Computed values

When the etch step *Al + *NH + HCl(g) + H2O(g) → *Al-Cl + *NH-H + H2O(g) (HCl splitting its H-Cl bond over Al and NH, with H2O as the proton's relay) on (101̄0) surface of AlN with one OH bonded to each outermost aluminum atom and one H to each outermost nitrogen atom (0.93 nm² cell) is calculated with RPBE//r2SCAN+rVV10 (remark: not checked against measurements; a higher saddle may lie on the way; a lower path may exist; the saddle covers only a later part of the step; the saddle covers only part of the step; the surface is metastable, as it has a lower form), the reverse activation energy relative to the adsorbed products is 0.27 eV. When one triplet O2 molecule in Ta₂O₅ (amorphous) (at one cell's lowest site, centred 2.51 Å from the nearest atom of the undisturbed glass, closest contact O to O 2.62 Å) is calculated with r2SCAN on r2SCAN+rVV10 geometries (remark: not checked against measurements; a learned potential made the glass; the search can miss sites where the gas takes an electron or reacts), the dissolution energy (referenced to the free gas, negative if favorable) is 0.28 eV. We ran r2SCAN+rVV10 on barium-doped Hf₀.₅Zr₀.₅O₂ in the polar Pca2_1 phase, Ba on 3.12% of cation sites with compensating V_O on 1.56% of O sites (clamped to the polar phase's (111) plane at -2% biaxial strain, in its own lowest orientation, one quasi-random Zr16Hf15BaO63 cell) and found that its average Bader charge per Ba atom is 1.52 e, its average Bader charge per Hf atom is 2.72 e, its average Bader charge per Zr atom is 2.68 e and its average Bader charge per O atom is -1.35 e. We ran DFT-HSE06 on In replacing Hf neighboring S replacing O in baddeleyite-type hafnium dioxide (in its lowest form at each charge) (remark: not checked against measurements) and found that its transition level ε(+1/−1) measured from the VBM is 2.20 eV, its pressure dependence of the (+1/-1) level above E_V, d(E_T − E_V)/dP is -1 meV/GPa and its pressure coefficient of the (+1/-1) transition level relative to the conduction band, as depth below the CBM is 1 meV/GPa. We ran DFT-HSE06 on Cl replacing O neighboring Ge replacing Zr in monoclinic zirconium oxide (in its lowest form at each charge) (remark: not checked against measurements) and found that its P_min (q = -1, E_F at VBM), lowest principal value of the elastic dipole tensor P_ij (P > 0 for expansion) is 6.8 eV, its median eigenvalue of P_ij for q = -1 and E_F = E_v (positive = lattice expansion) is 16.6 eV and its P_1 in the -1 charge state for E_F = E_v (elastic dipole principal values ordered P_1 ≥ P_2 ≥ P_3, positive for dilatation of the crystal) is 26.4 eV. When an O atom (bonded to 1 In, 1 Ga and 2 Zn at 2.04 to 2.13 Å) in amorphous In-Ga-Zn-O (In:Ga:Zn = 2:1:3) (defect-free, quenched sample 6) is calculated with DFT-r2SCAN (remark: such values missed their lab check; a learned potential made the glass), the nuclear quadrupole coupling constant C_Q of ¹⁷O is 2.78 MHz and the EFG asymmetry parameter η is 0.78. We ran DFT-HSE06 on Al replacing Sn neighboring F replacing O in rutile stannic oxide [P4₂/mnm, No. 136] (charge +1, spin 1/2, about Cs symmetry, nucleus: F with 2 Sn at 2.18 to 2.19 Å and 1 Al at 2.21 Å, part of the defect, 2.98 Å from the atom with the most spin) and found that its Voronoi spin population of the atom is -0.001 electrons and its net p-electron spin within the atom's projector augmented-wave sphere is -0.001 electrons. We ran PBE0-D3(BJ) on r2SCAN+rVV10 geometries on the reaction Si-H + H2 → Si-H + H2 of one molecule with one Si-H bond in amorphous hydrogenated silicon-rich nitride (SiN:H) with 13 atomic percent hydrogen (simulation cell Si₅₂N₅₆H₁₆) (mean over 3 typical bonds) (remark: barely checked against measurements; the glass is a bond-switching model; probably about 0.2 eV too low, to judge by coupled cluster on molecules) and found that its relative TS energy ΔE_TS (w.r.t. the gas-phase reactant and guest-free glass) is 2.47 eV and its barrier height from the molecule's lowest-energy configuration adjacent to the bond is 2.44 eV. When an interstitial W atom in cubic lanthanum(III) oxide [Ia3̄, No. 206] is calculated with DFT-HSE06 (remark: a lower state may be missing; a further charge may be stable; this method missed its lab check), the highest stable charge state is 6 e and the lowest stable charge state is 0.00 e. We ran r2SCAN molecular dynamics on the recoil ejection of AlF from the surface of surface obtained by adding 8.9 F atoms per nm² to bare Al(110) (kick along the outward normal to the group AlF as a whole, which has 4 Al-F and 1 Al-Al bonds to the surface and whose Al lies 1.43 Å below the highest atom, 0.90 nm² cell at 0 K, one trajectory after a recoil of 11.63 eV) and found that its max. AlF restoring force is 5.65 eV/Å, its outward normal displacement Δz of AlF at the force maximum is 0.86 Å, its ejection angle from the surface normal as the AlF clears the surface is 82 deg, its lateral kinetic energy of AlF as it clears the surface is 0.99 eV, its internal kinetic energy of AlF at the moment of escape is 0.05 eV and its slab kinetic energy as AlF clears the surface is 2.35 eV. We ran r2SCAN+rVV10 on tetragonal (P42/nmc) HfO2 with La on 6.25% of the cation sites and compensating vacancies on 1.56% of the O sites, with the dopants filling adjacent cation planes in turn, normal to the polar phase's b axis (stress-free, Hf30La2O63 cell) (remark: the tetragonal cell is distorted, and is tetragonal only on average) and found that its average Bader charge per La atom is 2.16 e, its average Bader charge per Hf atom is 2.73 e and its average Bader charge per O atom is -1.37 e. We ran DFT-HSE06 on Na replacing Mg neighboring Ti replacing Mg in magnesia (charge -1, spin 1, about C2v symmetry, nucleus: Na with 6 O at 2.21 to 2.23 Å, part of the defect, 2.96 Å from the atom with the most spin) (remark: the isotropic part lacks core polarization) and found that its ²³Na isotropic hyperfine coupling constant is -0.03 MHz and its axial component (A∥ − A_iso)/2 of the sodium-23 hyperfine tensor is 0.77 MHz. When the aqueous cleavage of the Ga-O bond of Ga(OH)2(H2O)-OSn(OH)3 (a cluster model of an oxide of In, Ga, Zn or Sn, such as IGZO or ITO) by H2O2 (keeping its O-O bond) (3 further explicit waters, etchant at 1 mol/L, a path on which the metal first binds the new group) is calculated with LC-ωPBE-D3(BJ)/SMD//B3LYP-D4 (remark: this method missed its lab check; the metal has fewer neighbors than in many solids, so may react far more easily than its film; the metal may hold too few waters; ωB97M-V's barriers on metals are below measured ones; forms with a further bridge, which can be much lower, were left out), the overall free-energy barrier ΔG‡ (25 °C, largest climb from the reactants or any earlier minimum) is 45.1 kJ/mol and the log10 of the reaction rate per bond in 1/s from the Eyring equation at 25 °C with 1 M etchant is 4.9. We ran PBEsol ΔSCF on r2SCAN+rVV10 geometries on a Hf atom (in C4H12HfN2; bonded to 2 N, and to 3 O of the surface) of the adsorbed product of the step O-H* + O-Hf(NMe2)3* → (O)2Hf(NMe2)2* + HNMe2 (earlier: Hf(NMe2)4 binds at O-H and loses NMe2 as HNMe2) on amorphous InGaZnO4 with 6.9 OH per nm² (coverage 0.86 per nm²) (remark: not checked against measurements; one small patch, and a learned potential made the glass; the surface is metastable, as it has a lower form; the product may have lower forms; less sure for a transition metal in a compound) and found that its Hf 4f7/2 chemical shift ΔE_B relative to Hf with 4 N nearest neighbours in Hf(NMe2)4 vapour is -0.16 eV. When the gas-phase protolysis Sc(MeCp)3 + HI → Sc(MeCp)2I + MeCpH (MeCpH: 1-methylcyclopentadiene) is calculated with transition-state theory with Eckart tunneling on PW6B95-D3(BJ)//ωB97X-D3(BJ) (remark: the same calculation in ωB97M-V missed its lab check on rates), the log10 k at 100 °C (high-pressure limit, k in cm³ molecule⁻¹ s⁻¹) is -14.9, the log10 k at 200 °C (high-pressure limit, k in cm³ molecule⁻¹ s⁻¹) is -14.7, the log10 k at 300 °C (high-pressure limit, k in cm³ molecule⁻¹ s⁻¹) is -14.5 and the log10 k at 400 °C (high-pressure limit, k in cm³ molecule⁻¹ s⁻¹) is -14.4. We ran harmonic transition-state theory on rev-vdW-DF2 on Ni(CH₂CHCH₂)₂(ads) → Ni(CH₂CHCH₂)(CH₂CHCH)(ads) + H(ads) on NiSi₂(111) (Si termination, Ni precoverage 15.6 nm⁻²) (1.15 nm² cell) (remark: this method missed its lab check on clean surfaces' barriers; an adsorbed state may be short-lived; the barrier may be too low, as DFT didn't follow the whole path; may be too fast, as any rise to the separated fragments isn't counted) and found that its lg(k_fwd/s⁻¹) at 200 °C is 8.6, its lg(k_fwd/s⁻¹) at 300 °C is 9.3 and its lg(k_fwd/s⁻¹) at 400 °C is 9.9. We ran PBEsol ΔSCF on r2SCAN+rVV10 geometries on a C atom (in C6H18HfN3; bonded to 3 H and N; C-N 1.47 Å; one of 5 alike) of reacted HfCp(NMe2)3 (split into C6H18HfN3 (on Si and Ti) and C5H5 (on Ti)) on bare C54-TiSi2(001) (coverage 0.64 per nm²) (remark: not checked against measurements; the thin slab distorts; the surface is metastable, as it has a lower form; other products may be lower) and found that its C 1s CLS (ref.: C bonded to 3 H and N in HfCp(NMe2)3 gas, WF of adsorbate-free surface added) is -1.42 eV. We ran LAK on r2SCAN geometries on R-3c α-Ga₂O₃ with 1.56% Ce_Ga (Ce concentration 6.5×10²⁰ cm⁻³) (periodic array of neutral dopants, at the undoped r2SCAN lattice, no spin-orbit coupling) (remark: not checked against measurements; dopant states pin the Fermi level, so the carrier count is an estimate) and found that its Fermi level relative to the conduction band minimum in the rigid-band model of the undoped host with the same number of electrons is 0.257 eV and its rigid-band density of states at the Fermi level of the undoped host at the same electron concentration is 5.3e+20 per eV per cm³. When aqueous [CuI2(H2O)3] (square pyramidal, doublet) is calculated with B3LYP-D4/C-PCM with no outer waters, the maximum harmonic frequency ω_max is 3832 cm⁻¹. When the etch step (*N)(*O)2Si(NH2) + HCl(g) → (*N)(*O)2SiCl + NH3(g) (HCl replacing NH2) on amorphous Si₂N₂O with surface concentrations [NH₂] = 1.7 nm⁻², [OH] = 3.4 nm⁻² and [NH] = 3.4 nm⁻² (at the Si that starts bonded to O at 1.63, O at 1.64, N at 1.71 and N at 1.72 Å, whose 1.71 Å bond breaks, 1.18 nm² cell) is calculated with r2SCAN+rVV10 (remark: this method missed its lab check on barriers; a higher saddle may lie on the way; its edge-sharing tetrahedra may be unusually reactive; one patch of a glass that a learned potential made; one site of one small amorphous model; the saddle covers only a later part of the step; the saddle covers only part of the step; the surface is metastable, as it has a lower form), the reverse activation energy relative to the adsorbed products is 0.79 eV. When the transition state in the aqueous oxidation of the Si-H bond of SiH-H on an edge of a ten-atom cage cut from silicon and capped with H, as on a (100) face (a cluster model of silicon) by H2SO5 (3 further explicit waters, etchant at 1 mol/L, its parts already together, one-step oxidation; at this point: Si-O forms, H-O forms, Si-H breaks, O-O breaks and H transfer) is calculated with B3LYP-D4/C-PCM, the internuclear distance of the scissile Si–H bond to the leaving group is 1.582 Å, the imaginary frequency magnitude is 789 cm⁻¹, the silicon–oxygen separation along the forming bond is 2.906 Å and the angle of the bond being formed to the leaving-group bond is 12 deg. We ran BEEF-vdW on rescaled rev-vdW-DF2 geometries on inward diffusion of P at the Si-terminated tetragonal MoSi2(112) surface (1.2 P atoms/nm², from its most stable site on the surface to that up to 2.15 Å deep) (remark: not checked against measurements; the saddle leads to a state with a displaced host atom) and found that its overall energy barrier without zero-point correction is 4.52 eV. When the reaction CCl4(g) → CCl3* + Cl* (dissociative adsorption; CCl3 goes to the As atom and Cl to the Ga atom) at two bonded surface atoms (bare Ga and bare As) on adsorbate-free GaAs(111)A in its (2×2) phase (1.66 nm² cell) is calculated with transition-state theory on RPBE//r2SCAN+rVV10 (remark: r2SCAN+rVV10 missed its lab check on barriers), the log10(rate/s⁻¹) per free site from the gas at 1 Torr, 400 °C is -2.7, the log10(rate/s⁻¹) per free site from the gas at 1 Torr, 550 °C is -1.6 and the log10(rate/s⁻¹) per free site from the gas at 1 Torr, 700 °C is -0.9. We ran r2SCAN+rVV10//rev-vdW-DF2 on the reaction RhCl(PF3)2* → RhCl(PF3)* + PF3* on Rh(211) precovered with 11.2 H per nm² (1.78 nm² cell) (remark: the same calculation in rev-vdW-DF2 missed its lab check on clean surfaces' barriers; an earlier saddle may be higher; the slab's lower magnetic state isn't used; a reactant or product has no intact minimum) and found that its transition-state energy relative to the gas-phase reactant is -3.94 eV. When a substitutional Pt impurity neighboring an interstitial F atom in elemental silicon (net spin 0 μB at charge +1 and 1 μB at charge 0, in a metastable form at charge 0) is calculated with HISS (remark: it has rearranged away from the named sites; such barriers missed their lab check, and real ones can be far lower), the Marcus barrier for electron capture in charge state +1 is 0.22 eV, the classical hole trapping barrier from configuration-coordinate potential energy curves, defect charge 0 before capture is 1.94 eV and the E_b (Marcus), hole capture, q = 0 is 2.31 eV. We ran harmonic transition-state theory on optB88-vdW//rev-vdW-DF2 on Al(CH₃)₂Cl* → Al(CH₃)Cl* + CH₃* on PF₃-precovered (3.2 nm⁻²) Al/Ni-terminated NiAl(110) (0.94 nm² cell) (remark: the same calculation in rev-vdW-DF2 missed its lab check on clean surfaces' barriers; may be too fast, as any rise to the separated fragments isn't counted) and found that its log10 of the reactive uptake coefficient at 300 °C, excluding site blocking by the layer is -2.1. We ran HISS on dangling bond on a silicon atom with two Si and one O nearest neighbors, in the vicinity of the HfO₂/Si(001) interface (0.4 Å into the Si from interface 1, the upper (001) face of Si against HfO2, total charge 0, reaction: Si-H + H2O → Si-OH + H2) (remark: one path at one site in one model; not checked against measurements) and found that its backward barrier is 2.16 eV. We ran DFT-r2SCAN on zirconium segregated at the Cu(001)∥TiN(001) coincidence interface (one solute atom per 0.83 nm², matched at 13:9 surface cells, rotated by 33.7°, TiN strained by 1.5% and 1.5%) (remark: not checked against measurements; an idealized interface, with no sites tried inside the TiN) and found that its E_seg^FS, solute from a bulk substitutional site in Cu to the Cu fracture surface (negative = binding) is -0.51 eV. When SiCl4 adsorbed on Si-terminated Mo3Si(110) precovered with 17.7 Mo per nm² (1.35 nm² cell) is calculated with optB88-vdW//rev-vdW-DF2 (remark: the same calculation in rev-vdW-DF2 missed its lab check on clean surfaces; an adsorbed state may be short-lived; it may split as it lands; it binds differently on the clean surface), the weakening of adsorption relative to the clean surface (positive if weaker) is -0.31 eV. We ran DFT-r2SCAN on Bi on Mo's site in amorphous Mo2C (mean over sites) (remark: not checked against measurements; a learned potential made the glass) and found that its substitution energy relative to bulk Bi and bulk Mo is 2.95 eV. We ran LAK ΔSCF on r2SCAN geometries on an O atom (neighbours Ga at 1.85 Å (which has 4 O), Ga at 2.00 Å (4 O), In at 2.21 Å (6 O), In at 2.32 Å (5 O); 3.21 Å from the defect) at interstitial H (charge -1; as H on metal; nearest metals In at 1.8 Å, In at 1.9 Å, Ga at 2.9 Å, Ga at 3.0 Å and Ga at 3.1 Å) in amorphous In-Ga-Zn oxide (In:Ga:Zn = 3:2:1) (remark: not checked against measurements; a learned potential made the glass; usually not the lowest form at this charge; includes a lasting rearrangement of the glass; without the cell's charged background, about 0.2 eV higher per unit of positive charge) and found that its O 1s binding energy relative to the average for oxygen in the defect-free film is 0.43 eV. We ran DFT-PBEsol on the band of the rock of CH3 bonded to O (2 modes per cell) at the reacting site before the step OMe* + H* → MeOH (earlier: MeOH dissociates at a bond to H) on bare Ir(111) (1.0 nm² cell) (remark: such values missed their lab check in r2SCAN+rVV10) and found that its intensity-weighted average harmonic wavenumber is 1092 cm⁻¹.